Calculated properties

| Compound | Symmetry | Case | Functional | Result |
|---|---|---|---|---|
| NiRuSi4 (101) | P4/mmm, #123 | film 9.6 angstroms in thickness | GGA-PBE | mean nearest-neighbor separation 2.352 angstrom; slab thickness between the outermost nuclei 7.769 angstrom; shortest interatomic distance 2.301 angstrom |
| C40 NbSi2 | P6422 | (0001) surface, 11.0 Å film | GGA-PBE | mean nearest-neighbor separation 2.591 angstrom; slab thickness between the outermost nuclei 8.896 angstrom; shortest interatomic distance 2.563 angstrom |
| cesium strontium bromide (001) | Pnma, #62 | film 4.0 angstroms in thickness | GGA-PBEsol | mean nearest-neighbor separation 3.031 angstrom; slab thickness between the outermost nuclei 2.444 angstrom; shortest interatomic distance 2.877 angstrom |
| CsCl-type iron monoaluminide (110) | - | film 6.1 angstroms in thickness | GGA-PBE | mean nearest-neighbor separation 2.486 angstrom; slab thickness between the outermost nuclei 4.338 angstrom; shortest interatomic distance 2.472 angstrom |
| PbSnSe2 | R-3m | (11-20) surface, 8.7 Å film | r²SCAN | mean nearest-neighbor separation 2.784 angstrom; slab thickness between the outermost nuclei 6.700 angstrom; shortest interatomic distance 2.747 angstrom |
| VWGe2Si2 | P4/mmm | (110) surface, 6.8 Å film | r²SCAN | mean nearest-neighbor separation 2.528 angstrom; slab thickness between the outermost nuclei 4.854 angstrom; shortest interatomic distance 2.403 angstrom |
| vacancy-ordered double perovskite rubidium hexachloropalladate (111) | Fm-3m, #225 | film 17.1 angstroms in thickness | GGA-PBEsol | mean nearest-neighbor separation 2.566 angstrom; slab thickness between the outermost nuclei 14.10 angstrom; shortest interatomic distance 2.316 angstrom |
| Nb2W2Mo | C2/m | (100) surface, 6.6 Å film | GGA-PBE | mean nearest-neighbor separation 2.639 angstrom; slab thickness between the outermost nuclei 4.888 angstrom; shortest interatomic distance 2.586 angstrom |
| bridgmanite (magnesium metasilicate) | Pnma, #62 | (001) surface, film 7.1 angstroms in thickness | LDA | mean nearest-neighbor separation 1.798 angstrom; slab thickness between the outermost nuclei 6.428 angstrom; shortest interatomic distance 1.653 angstrom |
| In2Ga4Se3S3 | - | sheet | GGA-PBEsol | mean nearest-neighbor separation 2.414 angstrom; distance between the outermost atomic planes 4.972 angstrom; length of lattice vector a 3.748 angstrom; unit-cell parameter b 19.49 angstrom; mean separation ⟨d⟩ between indium and its 4 closest neighbors 2.551 angstrom; mean separation ⟨d⟩ between gallium and its 4 closest neighbors 2.454 angstrom |
| Mn2AsPS6 | - | sheet | GGA-PBEsol | mean nearest-neighbor separation 2.189 angstrom; distance between the outermost atomic planes 3.101 angstrom; length of lattice vector a 5.894 angstrom; mean separation ⟨d⟩ between phosphorus and its 4 closest neighbors 2.152 angstrom; mean separation ⟨d⟩ between arsenic and its 4 closest neighbors 2.414 angstrom |
| hafnium titanate (010) | Pc, #7 | film 10.5 angstroms in thickness | GGA-PBEsol | mean nearest-neighbor separation 1.895 angstrom; slab thickness between the outermost nuclei 9.554 angstrom; shortest interatomic distance 1.824 angstrom |